* Ac$_{2}$Ni$_{2}$Se (R$\bar{3}$m): r2SCAN+rVV10 volume 25.1 Å³/atom
* Sc4NiAl (F-43m): r²SCAN volume 20.2 Å³/atom
* Co$_{5}$Ir (Amm2): r²SCAN volume 11.4 Å³/atom
* Ba$_{2}$Pd$_{6}$InGa (R$\bar{3}$): r²SCAN volume 22.4 Å³/atom